Simulation summary

Crystal  Space group  Case  Theory  Remark  Result  observed
trigonal MgPb2Se3  P-3m1  tellurium at the selenium position (Te_Se) (next to 6 Pb), substitution level 1/12  DFT-HSE06  -  computed widest band gap in the vicinity of the Fermi level 0.813 eV; computed occupied-unoccupied gap 0.813 eV  -
inverse spinel NiFe2O4  Imma  -  DFT-HSE06  -  computed widest band gap in the vicinity of the Fermi level 2.267 eV; computed occupied-unoccupied gap 2.267 eV; maximum site-projected spin moment 4.215 μ_B  NiFe2O4 (Fd-3m): ordered moment 4.73 μB (for Fe, octahedral site, neutron diffraction)
trigonal ZrTi2SnS8  P3m1  chlorine at the sulfur position (Cl_S) (site 2 of 8), substitution level 1/24  r2SCAN+rVV10  doubtful  computed widest band gap in the vicinity of the Fermi level 0.236 eV  -
tetragonal LiCd2InTe4  I-42m  tin at the indium position (Sn_In), substitution level 1/4  DFT-HSE06  -  computed widest band gap in the vicinity of the Fermi level 0.818 eV; computed occupied-unoccupied gap 0.000 eV  -
monoclinic SrCa2PbTe4  P2/m  neutral strontium self-interstitial (Sr_i), supercell size: 32 atoms  HSE12s  -  computed widest band gap in the vicinity of the Fermi level 1.093 eV; computed occupied-unoccupied gap 1.093 eV  -
trigonal In2PAs  P3m1  -  HSE03  -  computed widest band gap in the vicinity of the Fermi level 0.733 eV; computed occupied-unoccupied gap 0.733 eV  -
monoclinic Mg2Zn4S5Se  Cm  -  SCAN+rVV10  -  computed widest band gap in the vicinity of the Fermi level 2.570 eV; computed occupied-unoccupied gap 2.570 eV  -
triclinic Bi4STe5  P1  -  DFT (LDA)  -  computed widest band gap in the vicinity of the Fermi level 0.274 eV; computed occupied-unoccupied gap 0.274 eV  -
monoclinic BaWO4  C2/c  silicon at the oxygen position (Si_O), substitution level 1/16  OFR2  doubtful: the cells may differ in a second way, such as a distortion that only some of them made, so their differences needn't come from the stated change  computed widest band gap in the vicinity of the Fermi level 0.864 eV; computed occupied-unoccupied gap 0.699 eV  -
trigonal AlSnO3  P-31m  -  DFT-HSE06  -  computed widest band gap in the vicinity of the Fermi level 3.486 eV; computed occupied-unoccupied gap 3.486 eV  -
HgIn2S4 thiospinel  -  -  DFT-HSE06  -  computed widest band gap in the vicinity of the Fermi level 1.458 eV; computed occupied-unoccupied gap 1.458 eV  band gap 2.0 eV (spinel)
triclinic RbHSeO4  P1  fluorine at the oxygen position (F_O) (site 5 of 12), x_F = 8.33%  DFT-HSE06  -  computed widest band gap in the vicinity of the Fermi level 2.965 eV; computed occupied-unoccupied gap 1.995 eV; net spin magnetisation per cell 1 μ_B; maximum site-projected spin moment 0.222 μ_B  -
monoclinic AgCoF4  P2/m  nickel at the cobalt position (Ni_Co), substitution level 1/4  DFT-HSE06  doubtful  computed widest band gap in the vicinity of the Fermi level 0.743 eV  -
rhombohedral CdSbO3  R3  aluminum at the cadmium position (Al_Cd) (site 1 of 2), substitution level 1/8  DFT-PBEsol  -  computed widest band gap in the vicinity of the Fermi level 1.124 eV; computed occupied-unoccupied gap 0.000 eV  -
CsCaAt3  P63/mmc  Ba substituting for Cs, 1 in 6  HISS  -  computed widest band gap in the vicinity of the Fermi level 3.376 eV; maximum site-projected spin moment 0.174 μ_B  -
Zn3Mo2O9  P21/m  -  SOGGA11-X  -  computed widest band gap in the vicinity of the Fermi level 6.978 eV; computed occupied-unoccupied gap 6.978 eV  -